First-principles data

Zr4AsSe3S2 (space group C2/m, no. 12) | HSE (remark: doubtful: it includes the strain energy of another functional's geometry) | mixing enthalpy with respect to C2/m Zr4AsSe5 and C2/m Zr4AsS5: -3.372 meV/atom
Zr4AsSe2S3 (space group C2/m, no. 12) | LDA (remark: doubtful: it includes the strain energy of another functional's geometry) | mixing enthalpy with respect to C2/m Zr4AsSe5 and C2/m Zr4AsS5: -15.45 meV/atom